Computed values

Calculations on PdMnAs [Pnma] with r2SCAN yield a magnetic moment of 1.34 μ_B/atom.